Simulation summary

amorphous SiO2 surface with an OH density of 4.1 nm⁻², HfI4 adsorbed on a full inhibitor layer of butylphosphonic acid (bound by BuPO3H2 + OH* → PC4H10O3* + H2O; 3.4 per nm²), less one molecule per cell,, 1.45 nm² periodic slab model by rev-vdW-DF2//r2SCAN+rVV10 (remark: not checked against measurements; one patch of a glass that a learned potential made; the slab has a lower form) -> adsorption energy for molecular (undissociated) adsorption, negative if favorable -1.81 eV